Within PW91, TaRu (#166) is found to have a density of states within about 0.2 eV of the Fermi level of 1.196 states/eV per atom and a mean Fermi velocity of 4.343 10⁵ m/s.
NbRuCuAl (#47) was studied in r2SCAN meta-GGA, where its density of states within about 0.2 eV of the Fermi level equals 0.443 states/eV per atom and its mean Fermi velocity equals 5.570 10⁵ m/s.
PbSnBi<sub>2</sub> (#156) (ε<sub>biax</sub> = +1.5% in the (0001) plane, all other strains zero) was studied in MS2, where its density of states within about 0.2 eV of the Fermi level equals 0.293 states/eV per atom.
Within r²SCAN+rVV10, LaYCu<sub>2</sub>Sb<sub>4</sub> (#99) is found to have a density of states within about 0.2 eV of the Fermi level of 0.280 states/eV per atom.
W<sub>3</sub>MoN<sub>4</sub> (#25) (under biaxial strain of +0.8% in the (100) plane) was studied in optB88-vdW, where its density of states within about 0.2 eV of the Fermi level equals 0.523 states/eV per atom.
Within DFT (PBEsol), Fe<sub>3</sub>CoPtNi (#99) (under biaxial strain of -1% in the (001) plane) is found to have a density of states within about 0.2 eV of the Fermi level of 0.980 states/eV per atom, a spin polarisation near the Fermi level of -62.14 %, a largest spin moment on one atom of 2.724 μB, an energy relative to the unstrained cell of 1.361 meV/atom and a mean in-plane stress, positive in tension of -1.564 GPa.
Within DFT (PBEsol), Hf<sub>3</sub>Ta<sub>3</sub>C<sub>4</sub> (#156) is found to have a density of states within about 0.2 eV of the Fermi level of 0.473 states/eV per atom.
Within r²SCAN+D3(BJ), GaB3N3Sb (Pmm2) is found to have a density of states within about 0.2 eV of the Fermi level of 0.099 states/eV per atom.
Within r2SCAN meta-GGA, RuNiGaAl (#99) (under biaxial strain of -1% in the (001) plane) is found to have a density of states within about 0.2 eV of the Fermi level of 0.330 states/eV per atom and a mean Fermi velocity of 5.518 10⁵ m/s.
BiSbSeTe2 (Imm2) (+2.25% uniaxial strain along [100], other dimensions held) was studied in PBE+D3(BJ), where its density of states within about 0.2 eV of the Fermi level equals 0.619 states/eV per atom.
Within DFT (PBE), AuGaTe<sub>2</sub> (#160) is found to have a density of states within about 0.2 eV of the Fermi level of 0.271 states/eV per atom, a shear modulus (Hill average) of 11.80 GPa, a Young's modulus (Hill average) of 32.48 GPa, an elastic constant C11 of 65.11 GPa, an elastic constant C12 of 46.10 GPa and an elastic constant C13 of 27.12 GPa.
Within DFT (PBE), NiPt<sub>3</sub>Pd<sub>2</sub>Au<sub>2</sub> (#42) (under biaxial strain of +0.75% in the (010) plane) is found to have a density of states within about 0.2 eV of the Fermi level of 1.361 states/eV per atom, a spin polarisation near the Fermi level of -43.32 %, a largest spin moment on one atom of 0.846 μB, an energy relative to the unstrained cell of 1.861 meV/atom and a mean in-plane stress, positive in tension of 2.291 GPa.
ScTiC2 (R-3m) (+2% uniaxial strain along [0001]) was studied in DFT (PBE), where its density of states within about 0.2 eV of the Fermi level equals 0.441 states/eV per atom, its mean Fermi velocity equals 5.468 10⁵ m/s, its energy relative to the unstrained cell equals 3.721 meV/atom and its uniaxial stress, positive in tension equals 5.381 GPa.
Within DFT (PBEsol), Hf<sub>2</sub>ZrNiSi<sub>4</sub> (#6) (under uniaxial strain of -1% in the [010] direction) is found to have a density of states within about 0.2 eV of the Fermi level of 0.502 states/eV per atom, an energy relative to the unstrained cell of 0.712 meV/atom and a uniaxial stress, positive in tension of -1.403 GPa.
Within DFT (PBEsol), layered lithium nickel dioxide (ε<sub>biax</sub> = +1.6% in the (0001) plane, all other strains zero) is found to have a density of states within about 0.2 eV of the Fermi level of 0.583 states/eV per atom, a mean Fermi velocity of 1.597 10⁵ m/s, a spin polarisation near the Fermi level of 99.84 %, a largest spin moment on one atom of 0.737 μB, an energy relative to the unstrained cell of 4.486 meV/atom and a mean in-plane stress, positive in tension of 5.885 GPa.
Within DFT (PBEsol), Nb<sub>4</sub>VC<sub>5</sub> (#166) is found to have a density of states within about 0.2 eV of the Fermi level of 0.422 states/eV per atom.
Within r2SCAN meta-GGA, C11b tungsten silicide (under biaxial strain of -0.8% in the (001) plane) is found to have a density of states within about 0.2 eV of the Fermi level of 0.072 states/eV per atom.
Within rev-vdW-DF2, rock-salt titanium(III) nitride (#225) is found to have a density of states within about 0.2 eV of the Fermi level of 0.415 states/eV per atom and a mean Fermi velocity of 7.151 10⁵ m/s.
Within DFT (PBE), Au<sub>2</sub>AgSn (#187) (under biaxial strain of -1% in the (0001) plane) is found to have a density of states within about 0.2 eV of the Fermi level of 0.449 states/eV per atom.
NbWC<sub>2</sub> (#25) was studied in r2SCAN meta-GGA, where its density of states within about 0.2 eV of the Fermi level equals 0.594 states/eV per atom and its mean Fermi velocity equals 3.758 10⁵ m/s.
Ca<sub>2</sub>TaSnO<sub>6</sub> (#123) (using the Sr<sub>2</sub>TaSnO<sub>6</sub> cell parameters) was studied in DFT (PBE) (remark: doubtful), where its density of states within about 0.2 eV of the Fermi level equals 0.123 states/eV per atom.
Within DFT-LDA, MnFeAl<sub>2</sub>Sn<sub>2</sub> (#115) is found to have a density of states within about 0.2 eV of the Fermi level of 0.811 states/eV per atom, a spin polarisation near the Fermi level of -59.96 % and a largest spin moment on one atom of 1.769 μB.
Within DFT (PBE), Pd<sub>3</sub>Cu (#65) (under biaxial strain of +1.6% in the (001) plane) is found to have a density of states within about 0.2 eV of the Fermi level of 1.168 states/eV per atom, a mean Fermi velocity of 3.185 10⁵ m/s and a mean in-plane stress, positive in tension of 4.113 GPa.
PtPdTe<sub>2</sub>Se<sub>2</sub> (#6) (uniaxial strain ∥ [010]: +2.4%, transverse dimensions constant) was studied in LAK, where its density of states within about 0.2 eV of the Fermi level equals 0.352 states/eV per atom.